Compound & Case & Method & Remark & ¹⁷O QCC (C_Q) [MHz] \\
\hline
InGaZnO$_4$ in the amorphous phase & O atom (bonded to 1 In, 1 Ga and 1 Zn; 2.93 Å from the defect) at an O vacancy holding two H (charge 0; as two H on metals; the missing O was bonded to 2 Ga and 1 Zn; nearest metals Ga at 1.7 Å, Ga at 1.9 Å, Zn at 2.0 Å, Zn at 3.8 Å and In at 3.9 Å) & HSE06 on r2SCAN geometries & such values missed their lab check; a learned potential made the glass & 5.42 \\